Computed values

With DFT-HSE06, we obtain for Ni_i diffusion in garnet Al5Y3O12 (charge state 0) (remark: this method missed its lab check) a migration barrier (in all three dimensions) of 0.70 eV.
With DFT-HSE06, we obtain for vacancy-assisted diffusion of substitutional Se on Si sites in 3C-SiC (space group F-43m) (charge state +1, unpaired electrons: 1) a migration barrier (in all three dimensions) of 6.56 eV and a top of the highest hop in which the guest moves of 6.26 eV.
Calculations on Cr migration by the interstitial mechanism in HfO2 (polar orthorhombic, charge 0, unpaired electrons: 2) with RPA+ on HSE06's orbitals (remark: If the spin changes on the way, to 4 unpaired electrons, the barrier in r2SCAN could be as low as 1.75 eV; If the spin changes on the way, to 4 unpaired electrons, the barrier in HSE06 could be as low as 1.60 eV; this method missed its lab check) yield a migration barrier (along [0 0 1]) of 2.49 eV.
With r2SCAN+rVV10 on a learned potential's paths, we obtain for Cs vacancy hopping in PdCs10P4S16 (space group P42/mmc) (ion charge: 1, path: the easiest) a migration barrier of 0.62 eV.
With r2SCAN+U on a learned potential's paths, we obtain for Ni vacancy hopping in Ni2SiO4 (space group Fd-3m) (ion charge: 2, path: the easiest) a migration barrier of 1.11 eV.
Calculations on Ni_i diffusion in bulk 2H-WSe2 (space group P63/mmc) (charge state 0) with DFT-HSE06 yield a migration barrier (within the (0 0 1) plane) of 1.17 eV.
Calculations on Cu_i diffusion in fluorite-type CaF2 (charge state +2, unpaired electrons: 1) with DFT-r2SCAN (remark: this method missed its lab check) yield a migration barrier (in all three dimensions) of 2.04 eV.
With DFT-r2SCAN, we obtain for Fe_i diffusion in orthorhombic YF3 (space group Pnma) (charge state 0, unpaired electrons: 2) (remark: The lowest form's or the saddle's largest moves, in the smaller cell and then in HSE06, add up to over 0.8 Å, so HSE06's value is less sure) a migration barrier (along [0 1 0]) of 0.39 eV and a upper bound on the migration barrier (in all three dimensions) of 1.04 eV.
With DFT-HSE06, we obtain for vacancy-assisted diffusion of substitutional Hf on Ga sites in β-Ga2O3 (charge state -2) (remark: r2SCAN's barrier changed by -0.35 eV from the smaller supercell to the larger, so it may not be converged in the cell's size; r2SCAN's value in the smaller cell, where this and the later corrections are taken, differs from the larger cell's by 0.35 eV; this method missed its lab check) a migration barrier (along [0 1 0]) of 2.55 eV.
With DFT-r2SCAN, we obtain for Ni migration by the interstitial mechanism in HfSiO4 (zircon-type, charge +2, unpaired electrons: 2) (remark: this method missed its lab check) a migration barrier (along [0 0 1]) of 0.81 eV.
Calculations on Rb migration by the vacancy mechanism in RbS3 (space group P21/c) (charge: 1, path: the easiest) with r2SCAN+rVV10 on a learned potential's paths yield a migration barrier of 0.43 eV.
Calculations on Ge_i diffusion in zincblende GaP (charge state 0) with DFT-r2SCAN yield a migration barrier (in all three dimensions) of 0.90 eV.
With RPA+ on HSE06's orbitals, we obtain for Cl_i diffusion in tetragonal TiSrO3 (charge state +1) (remark: In earlier runs, with structures that HSE06 relaxed itself, its barrier was 1.65 eV, so r2SCAN's may not suit this or the later methods; this method missed its lab check) a migration barrier (in all three dimensions) of 1.62 eV.
Calculations on He migration by the interstitial mechanism in GeO2 (α-quartz, charge 0) with DFT-r2SCAN (remark: this method missed its lab check) yield a migration barrier (along [0 0 1]) of 0.16 eV.
With DFT-r2SCAN, we obtain for vacancy-assisted diffusion of substitutional Si on Zr sites in monoclinic ZrO2 (charge state -4) (remark: this method missed its lab check) a migration barrier (within the (0 1 -1) plane) of 4.53 eV.
With CCSD(T) embedded in RPA+, we obtain for S_i diffusion in diamond-cubic Si (charge state 0) a migration barrier (in all three dimensions) of 1.53 eV.